Calculated properties

With DFT-HSE06, we obtain for Rb₃KI₄Br₂Cl₂ [P1, triclinic] a shear modulus (Hill average) of 3.39 GPa, a Young's modulus (Hill average) of 9.06 GPa, a highest zone-centre vibration of the computed cell of 194.1 cm⁻¹, an energy of mixing from Rb2I2BrCl and K2I2BrCl in the Cm structure of 4.406 meV/atom, a Poisson's ratio (Hill average) of 0.338 and a longitudinal speed of sound in a polycrystal of 2.073 km/s.
Calculations on MoWNb₂ [Fm-3m, cubic] with SevenNet-0 (machine-learned potential) yield a shear modulus (Hill average) of 37.30 GPa, a Young's modulus (Hill average) of 106.3 GPa, an elastic constant C11 of 292.4 GPa, an elastic constant C12 of 208.1 GPa, an elastic constant C44 of 34.37 GPa and a Poisson's ratio (Hill average) of 0.425.